1. Zn2SiS2 (Imm2): DD-r²SCANH with spin-orbit coupling calculated band gap 2.6 eV